Computed values

crystal; space group; theory; computed band gap [eV]
K2TiF6; P-3m1; HSEsol; 7.11